According to AM05, a (100) slab of Ag2NaCl3 (I4/mmm) (slab thickness = 7.8 Å) has an E_vac − E_CBM of 3.28 eV.

At the HSE06 level, a (001) slab of CsO3 (P21/c) (slab thickness = 3.9 Å) (remark: doubtful: this k-mesh is coarse for a metal) shows an E_vac − E_CBM of 3.79 eV.

At the r2SCAN+rVV10 level, a 2D sheet of P2WO8 (P-3m1) (2-layer-thick film) shows an E_vac − E_CBM of 8.14 eV.

At the GGA-PBEsol level, a (100) slab of ordered AlP0.5As0.5 (Pmn21) (slab thickness = 9.8 Å) shows an E_vac − E_CBM of 4.00 eV.

At the r2SCAN+D3(BJ)-ATM level, a (010) slab of Cd2MgSTe2 (Cm) (slab thickness = 4.4 Å) shows an E_vac − E_CBM of 3.20 eV.

At the HISS level, a (010) slab of Bi2ScS4Cl (C2/m) (slab thickness = 5.9 Å) shows an E_vac − E_CBM of 4.45 eV.

According to vdW-DF3-opt1, a (100) film of Pb4CdTe5 (about 8 Å thick ({322} on the underlying cubic axes), with Se for the outermost Te) has an E_vac − E_CBM of 4.26 eV.

According to N12, a (11-20) slab of ordered ZnS0.4Se0.2Te0.4 (R3m) (slab thickness = 8.1 Å) has an E_vac − E_CBM of 3.27 eV.

According to WC, a (100) slab of ZnBeS2 (Pna21) (slab thickness = 9.3 Å) has an E_vac − E_CBM of 3.14 eV.

At the HISS level, a (010) slab of LuSeO3F (P21/m) (slab thickness = 13.8 Å) shows an E_vac − E_CBM of 2.03 eV.

At the GGA-PBEsol level, a (100) slab of ordered BeSn0.5Ge0.5P2 (I-4) (slab thickness = 13.2 Å) (remark: doubtful: the cells may differ in a second way, such as a distortion that only some of them made, so their differences needn't come from the stated change) shows an E_vac − E_CBM of 4.96 eV.

According to HSE06, a (010) slab of GaO (Immm) (slab thickness = 9.9 Å) has an E_vac − E_CBM of 2.65 eV.

According to HSE06, the (11-20) surface of Na3LaCl6 (R-3) (10.5 Å film) has an E_vac − E_CBM of 2.16 eV.

According to LDA, a (010) slab of Hg3Se2Te (Cc) (slab thickness = 6.7 Å) has an E_vac − E_CBM of 4.71 eV.

At the HSE06 level, a (100) slab of Ga6PAs5 (C2) (slab thickness = 6.0 Å) shows an E_vac − E_CBM of 4.62 eV.

In experiments on HfO2 (phase not stated), the electron affinity is 2.7 eV. According to r2SCAN+D3(BJ), a (110) slab of baddeleyite-type HfO2 (slab thickness = 3.6 Å) has an E_vac − E_CBM of 2.21 eV.